dysprosium borate in P2₁2₁2₁ was studied in r2SCAN (remark: without LO-TO splitting), where its highest zone-center phonon frequency equals 1373 cm-1.
PbLaO2I in Cmcm was studied in HSE06 (remark: without LO-TO splitting), where its highest zone-center phonon frequency equals 525 cm-1.
Within r²SCAN+rVV10, Cs₂TeSe₂ in Cmc2₁ (remark: without LO-TO splitting) is found to have a highest zone-center phonon frequency of 219 cm-1.
Ag₃Pb₂Mg₂F₁₁ in P1̄ was studied in r2SCAN (remark: without LO-TO splitting), where its highest zone-center phonon frequency equals 523 cm-1.